{"formula": "TiOsSi", "sg": "#46", "case": "structure optimized with r2SCAN, axes chosen so that b > a > c", "xc": "PBEsol + Boltzmann transport with a constant relaxation time", "remark": "the same calculation in r2SCAN missed its lab check on Hall coefficients for a constant mean free path; a component's sign depends on the scattering that is assumed; so anisotropic that a polycrystal's value can lie far from the mean", "ordinary low-field Hall coefficient R_H for B ∥ a at 295 K (negative for electrons) [×10⁻¹⁰ m³/C]": -1.82, "normal Hall coefficient at 295 K (low field along b, negative for n-type conduction) [×10⁻¹⁰ m³/C]": 4.50, "initial slope dρ_H/dB of the ordinary Hall resistivity at 295 K for B ∥ c (negative if electron-like) [×10⁻¹⁰ m³/C]": -2.23, "low-field ordinary Hall constant at 295 K, averaged over field directions (positive if hole-like) [×10⁻¹⁰ m³/C]": 0.150}
{"formula": "amorphous InGaZnO4 (cooled at 3 K/ps)", "case": "O atom (bonded to 4 In at 2.21 to 2.28 Å), defect-free, quenched sample 7", "xc": "r2SCAN", "remark": "such values missed their lab check; a learned potential made the glass", "¹⁷O QCC (C_Q) [MHz]": 2.57, "asymmetry η_Q of the quadrupole coupling tensor": 0.81}
{"formula": "In-doped wurtzite Al0.83Sc0.17N with In on 12.5% of cation sites", "case": "zero external stress, single Al34Sc8In6N48 SQS cell, lowest-lying free (unconstrained) switching path found, 48-f.u. cell", "xc": "HSE06 on r2SCAN+rVV10 geometries", "remark": "not checked against measurements", "switching barrier E_b [meV per formula unit]": 71.7}
{"formula": "AlH3(NMe3) adsorbed on hydroxylated α-Al2O3(0001), with 15.3 bridging OH per nm²", "case": "coverage 0.73 per nm², intact", "xc": "ωB97M-V//r2SCAN+rVV10", "remark": "not checked against measurements", "adsorption energy, defined as E(adsorbate/surface) − E(surface) − E(free adsorbate) [eV]": -1.18}
{"formula": "β-Ga2O3:Cl (C2/m) with [Cl] = 1.6×10²¹ cm⁻³ (2.78% of the O sites)", "case": "periodically repeated neutral dopants, site with 3 Ga neighbors (1 tetrahedrally coordinated), r2SCAN lattice constants of the pristine host, site symmetry m, no SOC", "xc": "TASK on r2SCAN geometries", "remark": "the same calculation in HSE06 missed its lab check", "E_F − E_V [eV]": 5.282, "increase in the optical absorption threshold energy [eV]": 1.239, "optical m* for n-type carriers [m0]": 0.497, "bare plasma frequency ω_p [eV]": 2.10}
{"formula": "reaction NH* → H* + N* on Al3Ta(110)", "xc": "non-spin-polarized r2SCAN+rVV10//rev-vdW-DF2", "remark": "the same calculation in rev-vdW-DF2 missed its lab check; these minima needn't be the lowest", "forward energy barrier measured from the nearest reactant-side minimum along the reaction path [eV]": 1.823, "E_TS − E(local minimum just after the TS) [eV]": 0.904}
{"formula": "monoclinic (P21/c) Hf0.5Zr0.5O2 with Gd on 12.5% of the cation sites and compensating vacancies on 3.12% of the O sites", "case": "clamped to the polar phase's (001) plane at 0% biaxial strain, in its own lowest orientation, one quasi-random Hf14Zr14Gd4O62 cell", "xc": "r2SCAN+rVV10", "remark": "not checked against measurements", "mean static dielectric constant at fixed strain": 18.2, "clamped out-of-plane static dielectric constant with the long axis normal to the film and the 2-fold axis in-plane": 15.9, "mean electronic dielectric constant": 4.63, "lowest principal static dielectric constant at constant strain": 15.6, "second-largest principal static permittivity at constant strain": 19.2, "largest principal static relative permittivity ε^S": 19.9}
{"formula": "4H-SiC", "sg": "P63mc", "case": "interstitial B, net spin 1 μB at charge +2 and 0 μB at charge +1", "xc": "r2SCAN", "remark": "such energies were too low in their lab check", "vertical emission energy for radiative electron capture at charge state +2 [eV]": 1.02, "vertical optical transition energy for electron ionization at q = +1 [eV]": 2.09, "vertical luminescence energy for valence-band hole capture, initial defect charge +1 [eV]": 0.51, "vertical excitation energy from the VBM to the defect level, initial charge state +2 [eV]": 1.59}
{"formula": "bare NiSi(010), in the setting Pnma, whose b is the shortest axis", "case": "C atom (bonded to H and 2 C, and to Si of the surface) of intact adsorbed MgCp2, coverage 0.89 per nm²", "xc": "r2SCAN ΔSCF on r2SCAN+rVV10 geometries", "remark": "not checked against measurements; the thin slab distorts; the surface is metastable, as it has a lower form; partly dissociated, with a bond stretched by over 18%; at best metastable, as a reacted form is lower", "core-level C 1s binding-energy shift (relative to C bonded to H, 2 C and Mg in gaseous MgCp2, after adding the adsorbate-free surface's work function) [eV]": -0.88, "initial-state part of the C 1s shift (relative to C bonded to H, 2 C and Mg in gaseous MgCp2, after adding the adsorbate-free surface's work function) [eV]": 1.48, "final-state (screening) part of the C 1s shift (relative to C bonded to H, 2 C and Mg in gaseous MgCp2, after adding the adsorbate-free surface's work function) [eV]": -2.36}
{"formula": "pristine Mo(110)", "case": "ordered monolayer of the thiol C18H38S (R-SH → RS* + ½ H2, R = octadecyl), surface density 4.77 molecules per nm², 1 in each cell", "xc": "rev-vdW-DF2", "remark": "this kind of calculation missed its lab check", "monolayer thickness (top atom of the uncoated surface to top atom of the molecules, excluding H) [angstrom]": 21.2}
{"formula": "extra Co atom in porous organosilicate dielectric (SiCOH) with 2 CH3 : 3 Si", "case": "defect charge 0, ensemble average over cells", "xc": "r2SCAN", "remark": "the glass is a bond-switching model; charge or spin leaves the guest in some cells; a saddle is unconfirmed; an electronic state is unsure", "Q_Bader(Co) at the saddle point of the migration path [e]": 0.50, "total spin moment at the transition state (TS) of the hop [Bohr magnetons]": 1.7, "nearest-neighbour distance of Co at the migration saddle point [angstrom]": 1.54, "distortion energy of the amorphous matrix at the saddle point for migration [eV]": 4.89}
{"formula": "Cl on Bi's site in free-standing monolayer BiOCl", "xc": "r2SCAN+rVV10", "remark": "not checked against measurements", "neutral-state formation energy with gaseous Cl2 and solid bismuth as the reference phases [eV]": 5.97}
{"formula": "gas-phase electron-impact dissociative ionization Cu(CO)2 + e⁻ → CO⁺ + Cu(CO) + 2e⁻", "xc": "CCSD(T)//ωB97X-D3(BJ)", "remark": "not checked against measurements", "thermodynamic threshold energy at 0 K [eV]": 15.18}
{"formula": "coincidence interface of NiAl(110) with Ru(0001)", "case": "near-coincidence match 8:15, rotated through 30°, Ru layer strained in plane by -0.2% and -2.2%", "xc": "PBEsol", "remark": "not checked against measurements; an idealized interface", "W_sep for cleavage within the NiAl, interfacial NiAl layer left on the interface [J m⁻²]": 3.66}
{"formula": "(221)[1-10] Σ9 symmetric tilt grain boundary in fcc aluminum", "xc": "PBEsol", "remark": "not checked against measurements", "W_sep [J m⁻²]": 1.70}
{"formula": "the gas-phase reaction SiEt4 → SiEt3 + Et", "xc": "CCSD(T)//PBE0-D3(BJ)", "bond dissociation enthalpy, ΔH_298 [kJ/mol]": 368.1}
{"formula": "bare W(110) surface", "case": "reaction benzaldehyde → C7H5O* + H* (by C-H scission), 10 Pa gas pressure, 1.13 nm² cell", "xc": "transition-state theory on rev-vdW-DF2//r2SCAN+rVV10", "remark": "this method missed its lab check on sticking probabilities; a lower path may exist; assumes that the H is carried off", "log10(net TOF / s⁻¹) at 150 °C, without competing reactions": 4.4, "log10(net TOF / s⁻¹) at 250 °C, without competing reactions": 4.3, "log10(net TOF / s⁻¹) at 350 °C, without competing reactions": 4.3, "log10(net TOF / s⁻¹) at 450 °C, without competing reactions": 4.3}
{"formula": "dried amorphous SiO2, with strained, exposed Si and 1.4 free OH per nm²", "case": "Hf atom (bonded to 4 Br, and to O of the surface) of intact adsorbed HfBr4, coverage 0.69 per nm²", "xc": "r2SCAN ΔSCF on r2SCAN+rVV10 geometries", "remark": "its lab check passed, but had no case like this; one small patch, and a learned potential made the glass; the surface is metastable, as it has a lower form; its calibration, in a metal, may not carry over; at best metastable, as a reacted form is lower; less sure for a transition metal in a compound", "E_B(Hf 4f7/2) (adsorbate-free surface E_vac = 0, calibrated to one experimental line) [eV]": 23.21}
{"formula": "electron-induced loss of a singly charged oxygen cation from gas-phase PO2I leaving neutral POI and 2 free electrons", "xc": "ωB97M-V//ωB97X-D3(BJ)", "remark": "not checked against measurements", "thermodynamic threshold energy at 0 K [eV]": 18.75}
{"formula": "CH2CH* → CH2* + CH* on Si-terminated CoSi2(111)", "xc": "optB88-vdW//rev-vdW-DF2", "remark": "not checked against measurements", "ΔE_r (each adsorbed species calculated separately) [eV]": 0.96}
{"formula": "one Mn atom on free-standing graphene with a single C vacancy, at 4% biaxial tension", "xc": "RPBE on r2SCAN+rVV10 geometries", "remark": "the same calculation in r2SCAN+rVV10 missed its lab check", "adsorption energy at the most stable site, relative to the isolated atom (positive = bound) [eV]": 6.46, "ΔE_TS for atom permeation, referenced to the gas-phase atom [eV]": -4.97, "energy of the most strongly bound site measured from the adatom state on the pristine sheet [eV]": -6.41, "transition-state energy of through-layer migration, adatom on the pristine layer as reference [eV]": -4.91}
{"formula": "isolated Be⁰–Mo⁰ atom pair", "case": "lowest-energy electronic solution found, vs. two non-interacting atoms", "xc": "scalar-relativistic CCSD(T)", "remark": "not checked against measurements", "interaction energy at a separation of 0.35 Å [eV]": 1021.0, "interaction energy at a separation of 0.4 Å [eV]": 720.9, "interaction energy at a separation of 0.45 Å [eV]": 520.6, "interaction energy at a separation of 0.5 Å [eV]": 384.7, "interaction energy at a separation of 0.6 Å [eV]": 223.2, "interaction energy at a separation of 0.7 Å [eV]": 136.2}
{"formula": "gas-phase dissociative electron attachment e⁻ + Co(NMe2) → Co + NMe2⁻", "xc": "r2SCAN-D4//ωB97X-D3(BJ)", "remark": "not checked against measurements; a ground state's spin is unsure", "thermodynamic threshold energy at 0 K [eV]": 1.88}
{"formula": "atomic O coadsorbed with 8.9 preadsorbed CO per nm² on Ru(10-15)", "case": "periodic surface cell of 1.35 square nanometres", "xc": "rev-vdW-DF2", "remark": "the layer rearranges into a higher form than its reference, and a lower one may exist; the search may have missed a lower arrangement of the layer", "q_ads (Bader) [e]": -0.73, "adsorption-induced work function change [eV]": -0.01, "highest adsorbate normal-mode frequency (harmonic approximation) [1/cm]": 610}